According to PBEsol, Cd5Pb3S7Te in Cm has a formation energy of -0.46 eV atom⁻¹. At the PET-OMAD-S (machine-learned potential) level, cubic Ir<sub>7</sub>Pb in #225 shows a formation energy of 0.26 eV atom⁻¹. According to MS2, orthorhombic PbGe<sub>2</sub>Si<sub>5</sub> in #25 (remark: doubtful: it includes the strain energy of another functional's geometry) has a formation energy of 0.22 eV atom⁻¹. At the PBEsol level, Rh10SiGe5 in Pm shows a formation energy of -0.55 eV atom⁻¹. According to PET-OMat-S (machine-learned potential), PdNi3Au3In3 in P3m1 has a formation energy of -0.14 eV atom⁻¹. According to SCAN, tetragonal TaCr<sub>2</sub>Ga in #123 has a formation energy of -0.12 eV atom⁻¹. At the PET-OMat-S (machine-learned potential) level, FeCo6Pt7 in C2/m shows a formation energy of -0.12 eV atom⁻¹. According to LDA, MnCu4Hg5 in P4/mmm has a formation energy of 0.16 eV atom⁻¹. According to PBEsol, cubic Pd<sub>2</sub>CuGe in #225 has a formation energy of -0.35 eV atom⁻¹. At the MACE-MPA-0 (machine-learned potential) level, monoclinic Ba<sub>2</sub>Pd<sub>2</sub>Ag in #15 shows a formation energy of -0.47 eV atom⁻¹. At the r2SCAN level, orthorhombic ordered Sn<sub>0.25</sub>Si<sub>0.25</sub>Ge<sub>0.5</sub> in #26 shows a formation energy of 0.07 eV atom⁻¹. According to r2SCAN, orthorhombic SrCu<sub>3</sub>InO<sub>4</sub> in #40 has a formation energy of -1.20 eV atom⁻¹.